{"compound": "RbZn2(SeO3)2(OH)", "space_group": "#2", "method": "DFT (r2SCAN)", "electrons per atom (filled shells, Rb 4p)": 6.0, "band centre from the valence band top (filled shells, Rb 4p) [eV]": -8.62, "electrons per atom (filled shells, Zn 3d)": 9.9, "band centre from the valence band top (filled shells, Zn 3d) [eV]": -4.10, "electrons per atom (filled shells, H 1s)": 0.3, "band centre from the valence band top (filled shells, H 1s) [eV]": -5.54}
{"compound": "KAsH", "space_group": "#12", "method": "DFT (r2SCAN)", "electrons per atom (filled shells, H 1s)": 0.9, "band centre from the valence band top (filled shells, H 1s) [eV]": -6.23}
{"compound": "Rb2CdPH", "space_group": "P21/m", "method": "r²SCAN+rVV10", "electrons per atom (filled shells, Rb 4p)": 6.0, "band centre from the valence band top (filled shells, Rb 4p) [eV]": -11.62, "electrons per atom (filled shells, Cd 4d)": 10, "band centre from the valence band top (filled shells, Cd 4d) [eV]": -8.32, "electrons per atom (filled shells, P 3p)": 4.7, "band centre from the valence band top (filled shells, P 3p) [eV]": -0.80}
{"compound": "EuPdCd", "space_group": "Pnma", "method": "DFT (r2SCAN)", "electrons per atom (filled shells, Eu 5d)": 1.8, "band centre from the Fermi level (filled shells, Eu 5d) [eV]": -2.35, "electrons per atom (filled shells, Eu 4f)": 6.8, "band centre from the Fermi level (filled shells, Eu 4f) [eV]": -0.37, "electrons per atom (filled shells, Pd 4d)": 9.5, "band centre from the Fermi level (filled shells, Pd 4d) [eV]": -2.96}
{"compound": "KCaMnBr5", "space_group": "#15", "method": "r²SCAN+U+rVV10", "electrons per atom (filled shells, K 3p)": 6.0, "band centre from the valence band top (filled shells, K 3p) [eV]": -12.04, "electrons per atom (filled shells, Mn 3d)": 5.2, "band centre from the valence band top (filled shells, Mn 3d) [eV]": -2.78, "electrons per atom (filled shells, Br 4p)": 5.7, "band centre from the valence band top (filled shells, Br 4p) [eV]": -1.33}
{"compound": "V2Ni", "space_group": "P42/mnm", "method": "DFT (r2SCAN)", "electrons per atom (filled shells, V 3d)": 4.0, "band centre from the Fermi level (filled shells, V 3d) [eV]": -1.81, "electrons per atom (filled shells, Ni 3d)": 8.7, "band centre from the Fermi level (filled shells, Ni 3d) [eV]": -2.72}
{"compound": "Ca8Mn5Ti3O24", "space_group": "#123", "method": "r²SCAN+U", "electrons per atom (filled shells, Mn 3d)": 4.8, "band centre from the valence band top (filled shells, Mn 3d) [eV]": -4.51, "electrons per atom (filled shells, Ti 3d)": 2.0, "band centre from the valence band top (filled shells, Ti 3d) [eV]": -3.84, "electrons per atom (filled shells, O 2p)": 5.1, "band centre from the valence band top (filled shells, O 2p) [eV]": -2.74}
{"compound": "Ba2CoIrGa6", "space_group": "#166", "method": "DFT (r2SCAN)", "electrons per atom (filled shells, Ba 5p)": 5.9, "band centre from the Fermi level (filled shells, Ba 5p) [eV]": -13.85, "electrons per atom (filled shells, Co 3d)": 8.0, "band centre from the Fermi level (filled shells, Co 3d) [eV]": -1.91, "electrons per atom (filled shells, Ir 5d)": 8.1, "band centre from the Fermi level (filled shells, Ir 5d) [eV]": -3.35}